Calculated properties

PBEsol gives Ca4As2BrI [R-3m] an E_f of -1.56 eV per atom.
mBEEF predicts that Hf5In11 [P4mm] (remark: doubtful: it includes the strain energy of another functional's geometry) has an E_f of -0.20 eV per atom.
PET-OMat-S (machine-learned potential) predicts that La2Zn2Cu [No. 12] has an E_f of -0.28 eV per atom.
PBEsol gives PtCo3Al4 [No. 123] an E_f of -0.70 eV per atom.
r2SCAN gives ordered FeCu2Al2.5In1.5 [No. 5] (remark: doubtful: it includes the strain energy of another functional's geometry) an E_f of -0.03 eV per atom.
SevenNet-0 (machine-learned potential) gives FePd3Ni2 [No. 65] an E_f of -0.01 eV per atom.
PBEsol gives Al3P2As [No. 156] an E_f of -0.52 eV per atom.
mBEEF predicts that AuIn2AsS2 [No. 119] has an E_f of -0.31 eV per atom.
LDA gives Hf3Nb4N7 [No. 12] (remark: doubtful: it includes the strain energy of another functional's geometry) an E_f of -1.73 eV per atom.
SOGGA gives NbAs2 [C2/m] an E_f of -0.62 eV per atom.
PBEsol gives ordered AlP0.2As0.6Sb0.2 [No. 44] an E_f of -0.38 eV per atom.
LDA gives AgInMnTe2 [No. 119] (remark: doubtful: it includes the strain energy of another functional's geometry) an E_f of 0.07 eV per atom.
PBEsol predicts that Zr2TiWN4 [No. 12] has an E_f of -1.50 eV per atom.
r2SCAN predicts that La2AsBi [No. 74] has an E_f of -1.54 eV per atom.
r2SCAN predicts that Co5Ni2Si2Ge2 [No. 156] has an E_f of -0.19 eV per atom.
LDA gives CaLiAs [No. 187] an E_f of -0.96 eV per atom.
PBEsol gives TiAgAl [No. 194] an E_f of -0.20 eV per atom.
LDA gives CuZr [No. 166] (remark: doubtful: it includes the strain energy of another functional's geometry) an E_f of 0.17 eV per atom.
PBEsol gives VMo2Si3C6 [No. 156] an E_f of 0.07 eV per atom.
r2SCAN gives RhPtAgAl [No. 216] an E_f of -0.25 eV per atom.
AM05 gives Sc4Ir3Pd [No. 65] (remark: doubtful: it includes the strain energy of another functional's geometry) an E_f of -0.94 eV per atom.
r2SCAN predicts that CeMnCuGe2 [No. 119] (remark: doubtful: the cell isn't fully relaxed) has an E_f of -0.54 eV per atom.
HSE06 gives Zr2NbB4 [No. 71] (remark: doubtful: it includes the strain energy of another functional's geometry) an E_f of -0.87 eV per atom.
r2SCAN predicts that HfZrO4 [Cmmm] has an E_f of -3.81 eV per atom.